Simulation summary

## V_O defect in amorphous In-Zn oxide, In/Zn = 1/1, EF at CBM, ½O2 as reference state, 162-atom structure no. 4
HISS results
remark: a learned potential made the glass; not checked against measurements
defect formation energy at the lowest-energy site, q = +2: 2.33 eV
defect formation energy at the lowest-energy site, q = 0: 2.29 eV

## gas-phase reaction CH3N(CH3)CHCHN(CH3)CH3 → 2 CH3N(CH)CH3
r2SCAN+rVV10//PBE0-D3(BJ) results
remark: not checked against measurements
ΔHr(T = 298 K): 377.6 kJ mol⁻¹

## Ti_5 cluster on the clean GaN(10-10) surface, most stable cluster geometry obtained, surface reaction not included
r2SCAN+rVV10 results
remark: this method missed its lab check; rests on an intact structure that is metastable against reacting with the surface; the flat form isn't level
Eb = [n E_adatom/slab − E_cluster/slab − (n − 1) E_slab]/n: -0.05 eV
binding energy of one atom to the rest of the adsorbed cluster, relative to an isolated adatom (positive if bound): -0.26 eV
energy per atom above the bulk-metal reference: 0.54 eV
per-atom atomization energy of the supported cluster, to free atoms and the bare surface: 4.34 eV
energy required to break up into separate 3- and 2-atom clusters on the surface: -0.90 eV

## gaseous ReOF, name: fluorooxorhenium
ωB97X-D3(BJ) results
Hirshfeld atomic charge of Re: 0.46 e
Hirshfeld atomic charge of O: -0.26 e
Hirshfeld atomic charge of F: -0.20 e
Hirshfeld Nα − Nβ for the Re atom: 1.98
Hirshfeld Nα − Nβ for the O atom: -0.03
Hirshfeld Nα − Nβ for the F atom: 0.04

## adsorbed WO(OH)Cl2 on W(110)
r2SCAN+rVV10//rev-vdW-DF2 results
remark: the same calculation in rev-vdW-DF2 missed its lab check; some starts fell apart, so it may be short-lived
formation energy referenced to solid W and gas-phase HCl, H2O and H2: -5.23 eV

## isolated slab with 4 metal-atom layers built from bulk non-polar Pbcn ZrO2 in the (010) orientation, indexing cell: 5.0 × 5.6 × 5.2 Å, adsorbates: none
r2SCAN+rVV10 results
remark: not checked against measurements; the Pbcn crystal isn't quite a minimum; it may have no barrier to the lower form; only metastable
average net cation charge from Bader analysis in cation layer 1 from the surface, mean of both surfaces: 2.56 e
average net cation charge from Bader analysis in cation layer 2 from the surface, mean of both surfaces: 2.69 e

## carbon-depositing step CNH* → NH* + C* on mixed aluminum/rhodium-terminated RhAl(110)
r2SCAN+rVV10//rev-vdW-DF2 results
remark: not checked against measurements
surface reaction energy ΔE, each adsorbate in its own cell: 0.67 eV

## (2×2)-O/Ru(0001) with 1/4 ML of O at hcp sites, MoOCl4 adsorbed, 1.01 nm² supercell
RPBE//r2SCAN+rVV10 results
remark: not checked against measurements
E_ads of the molecule (negative = bound): -0.82 eV

## the gas-phase reaction In(OEt) → In + OEt
ωB97M-V//PBE0-D3(BJ) results
remark: not checked against measurements; spin-orbit coupling is treated only roughly
DH_298 (bond dissociation enthalpy): 325.9 kJ mol⁻¹
Gibbs free energy of reaction at 298 K and 1 bar: 289 kJ mol⁻¹
Gibbs free energy of reaction at 500 K and 1 bar: 262 kJ mol⁻¹
Gibbs free energy of reaction at 700 K and 1 bar: 235 kJ mol⁻¹

## In-Ga-Zn oxide (amorphous, 1:2:1 metal atomic ratio), O atom (bonded to 3 Ga at 1.86 to 1.89 Å), defect-free quenched configuration #4
r2SCAN results
remark: such values missed their lab check; a learned potential made the glass
¹⁷O quadrupolar coupling constant C_Q: 6.04 MHz
quadrupole asymmetry parameter η: 0.54

## In-Ga-Zn oxide (amorphous, 4:2:3 metal atomic ratio), O atom (bonded to 2 In, 1 Ga and 1 Zn; 2.95 Å from the defect) at an O vacancy (charge 0; the missing O was bonded to 2 In and 2 Zn; nearest metals In at 2.1 Å, Zn at 2.1 Å, Zn at 2.6 Å, In at 3.2 Å and In at 3.5 Å)
r2SCAN results
remark: such values missed their lab check; a learned potential made the glass; it may ionize in a larger cell; includes a lasting rearrangement of the glass
¹⁷O quadrupolar coupling constant C_Q: -2.74 MHz
quadrupole asymmetry parameter η: 0.42

## low-density amorphous InGaZnO4 (4.75 g/cm³), Ga atom (bonded to 4 O; 3.55 Å from the defect) at interstitial H (charge -1; as H on metal; nearest metals Ga at 1.5 Å, Ga at 3.6 Å, Ga at 3.6 Å and Zn at 3.9 Å)
r2SCAN results
remark: not checked against measurements; a learned potential made the glass; usually not the lowest form at this charge; without the cell's charged background, about 0.2 eV higher per unit of positive charge; with the core hole its sign may differ
initial-state Ga 1s core-level shift (CLS) from the mean Ga binding energy in the defect-free film: 0.48 eV
ΔEB(Ga 1s, initial state) with respect to the same site in the defect-free cell: -0.18 eV